Computed values

Formula & Space group & Case & Theory & Remark & Result \\
\hline
K$_2$NaH$_2$F & Cm, no. 8 & +2.4% biaxial strain in the (001) plane & r²SCAN & - & total energy per atom referenced to zero strain 3.016 meV atom⁻¹; avg. in-plane stress (+ = tension) 1.046 GPa \\
CaCu$_2$SiS$_4$ & I$\bar{4}$2m, no. 121 & -0.8% uniaxial strain along [100] & DFT-LDA & - & total energy per atom referenced to zero strain 0.144 meV atom⁻¹; axial stress under uniaxial loading (tensile positive) -0.311 GPa \\
alpha-CuInSe$_2$ & - & +0.8% uniaxial strain along [110] & GGA-PBEsol & - & total energy per atom referenced to zero strain 0.293 meV atom⁻¹; axial stress under uniaxial loading (tensile positive) 0.495 GPa \\
Al$_3$As$_2$Sb & I$\bar{4}$m2, no. 119 & +1.5% biaxial strain in the (110) plane & r²SCAN & - & total energy per atom referenced to zero strain 3.659 meV atom⁻¹; avg. in-plane stress (+ = tension) 1.543 GPa \\
CsCl-type RhIn & Pm$\bar{3}$m, no. 221 & -2% biaxial strain in the (001) plane & HSE03 & doubtful & total energy per atom referenced to zero strain -3.964 meV atom⁻¹ \\
LiCu$_2$BiS$_4$ & I$\bar{4}$2m, no. 121 & -1.5% biaxial strain in the (001) plane & PET-MAD-S 1.6 (machine-learned potential) & - & total energy per atom referenced to zero strain 1.516 meV atom⁻¹; avg. in-plane stress (+ = tension) -0.789 GPa \\
2H-WTe$_2$ & - & +2.4% biaxial strain in the (0001) plane & rVV10 & - & total energy per atom referenced to zero strain 12.77 meV atom⁻¹; avg. in-plane stress (+ = tension) 3.108 GPa \\
AlN & Fm$\bar{3}$m, no. 225 & -0.5% biaxial strain in the (111) plane & vdW-DF-C09 & - & total energy per atom referenced to zero strain 0.899 meV atom⁻¹; avg. in-plane stress (+ = tension) -3.470 GPa \\
In$_4$Sn & C2/m, no. 12 & +0.75% biaxial strain in the (001) plane & PET-OMat-S (machine-learned potential) & - & total energy per atom referenced to zero strain 0.351 meV atom⁻¹; avg. in-plane stress (+ = tension) 0.268 GPa \\
Be$_3$HgTe$_4$ & P$\bar{4}$3m, no. 215 & -3% biaxial strain in the (110) plane & GGA-PBEsol & - & total energy per atom referenced to zero strain 15.25 meV atom⁻¹; avg. in-plane stress (+ = tension) -3.276 GPa \\
YSH & P6$_3$/mmc, no. 194 & -1% biaxial strain in the (11-20) plane & PET-OMat-S (machine-learned potential) & - & total energy per atom referenced to zero strain 2.042 meV atom⁻¹; avg. in-plane stress (+ = tension) -2.111 GPa \\
reidite (ZrSiO$_4$) & - & +2.4% biaxial strain in the (001) plane & r²SCAN & - & total energy per atom referenced to zero strain 16.78 meV atom⁻¹; avg. in-plane stress (+ = tension) 10.98 GPa \\
monoclinic BaBiO$_3$ & C2/m, no. 12 & +2% biaxial strain in the (001) plane, other dimensions held & r²SCAN & - & total energy per atom referenced to zero strain 10.53 meV atom⁻¹; avg. in-plane stress (+ = tension) 4.832 GPa \\
In2SnBi2 & C2/m & +1% biaxial strain in the (100) plane, other dimensions held & r²SCAN & - & total energy per atom referenced to zero strain 1.833 meV atom⁻¹; avg. in-plane stress (+ = tension) 0.909 GPa \\
LiZrPtIn & F-43m & +2% biaxial strain in the (001) plane, other dimensions held & vdW-DF3-opt2 & - & total energy per atom referenced to zero strain 10.99 meV atom⁻¹; avg. in-plane stress (+ = tension) 4.990 GPa \\
NaMg$_2$AlS$_4$ & I$\bar{4}$2m, no. 121 & +2.4% biaxial strain in the (100) plane, other dimensions held & r2SCAN+D3(BJ) & - & total energy per atom referenced to zero strain 8.812 meV atom⁻¹; avg. in-plane stress (+ = tension) 2.525 GPa \\
ordered Cd$_{0.5}$Hg$_{0.25}$Zn$_{0.25}$S & R3m, no. 160 & +3% uniaxial strain along [1-100] & r²SCAN & - & total energy per atom referenced to zero strain 3.509 meV atom⁻¹; axial stress under uniaxial loading (tensile positive) 1.598 GPa \\
GaAlNP & R3m, no. 160 & +1% biaxial strain in the (0001) plane, other dimensions held & r²SCAN & - & total energy per atom referenced to zero strain 2.400 meV atom⁻¹; avg. in-plane stress (+ = tension) 2.505 GPa \\
WO$_3$ & P$\bar{4}$2$_1$m, no. 113 & -1.5% biaxial strain in the (001) plane & GGA-PBEsol & doubtful: the cell's symmetry or starting geometry may have kept it from a lower structure & total energy per atom referenced to zero strain 6.747 meV atom⁻¹; avg. in-plane stress (+ = tension) -3.261 GPa \\
ordered In$_{0.25}$Ga$_{0.75}$P$_{0.5}$Sb$_{0.5}$ & R3m, no. 160 & +3% shear strain between [11-20] and [1-100] & GGA-PBEsol & - & total energy per atom referenced to zero strain 2.466 meV atom⁻¹; σ$_{shear}$ 1.030 GPa \\
Mg2Cd3S4Se & R3m & +0.75% biaxial strain in the (10-10) plane & GGA-PBEsol & - & total energy per atom referenced to zero strain 0.665 meV atom⁻¹; avg. in-plane stress (+ = tension) 0.580 GPa \\
zinc-blende BeS & F$\bar{4}$3m, no. 216 & -1.5% biaxial strain in the (111) plane & r²SCAN & - & total energy per atom referenced to zero strain 5.113 meV atom⁻¹; avg. in-plane stress (+ = tension) -3.767 GPa \\
ordered Mg$_{0.25}$Hg$_{0.25}$Zn$_{0.5}$Se & P$\bar{4}$m2, no. 115 & -4.5% biaxial strain in the (001) plane & PBEsol+D3(BJ) & - & total energy per atom referenced to zero strain 19.05 meV atom⁻¹; avg. in-plane stress (+ = tension) -2.942 GPa \\
SiO2 & C2221 & +4.5% uniaxial strain along [001] & non-SCC DFTB (tight binding) & doubtful: the cell's symmetry or starting geometry may have kept it from a lower structure & total energy per atom referenced to zero strain 3.983 meV atom⁻¹; axial stress under uniaxial loading (tensile positive) -0.827 GPa \\
In2Ga2S5Se & C2 & -1.5% uniaxial strain along [100] & GGA-PBEsol & - & total energy per atom referenced to zero strain 1.119 meV atom⁻¹; axial stress under uniaxial loading (tensile positive) -1.196 GPa \\
Al$_2$B$_3$N$_5$ & R3m, no. 160 & -2.25% biaxial strain in the (0001) plane, other dimensions held & r²SCAN & - & total energy per atom referenced to zero strain 17.86 meV atom⁻¹; avg. in-plane stress (+ = tension) -17.42 GPa \\
HfS & I4$_1$md, no. 109 & -1% biaxial strain in the (001) plane & BEEF-vdW & - & total energy per atom referenced to zero strain 3.455 meV atom⁻¹; avg. in-plane stress (+ = tension) -3.145 GPa \\
ordered MgS$_{0.25}$Te$_{0.75}$ & Cm, no. 8 & +2% biaxial strain in the (001) plane & DFT-LDA & - & total energy per atom referenced to zero strain 3.473 meV atom⁻¹; avg. in-plane stress (+ = tension) 0.919 GPa \\
Mg$_3$STe$_2$ & P$\bar{3}$m1, no. 164 & -1% biaxial strain in the (10-10) plane & PET-OMAD-S+D3(BJ) (machine-learned potential) & - & total energy per atom referenced to zero strain 1.629 meV atom⁻¹; avg. in-plane stress (+ = tension) -1.196 GPa \\
Cd2Hg2ZnS5 & I-4m2 & -1.5% biaxial strain in the (001) plane, other dimensions held & PET-OMat-S (machine-learned potential) & - & total energy per atom referenced to zero strain 4.172 meV atom⁻¹; avg. in-plane stress (+ = tension) -1.829 GPa \\
perovskite KMgF$_3$ & Pm$\bar{3}$m, no. 221 & +3.38% shear strain between [001] and [110] & r²SCAN & - & total energy per atom referenced to zero strain 2.332 meV atom⁻¹; σ$_{shear}$ 1.752 GPa \\
zinc-blende SiGe & F-43m & +1.5% biaxial strain in the (111) plane & WC & - & total energy per atom referenced to zero strain 5.649 meV atom⁻¹; avg. in-plane stress (+ = tension) 2.751 GPa \\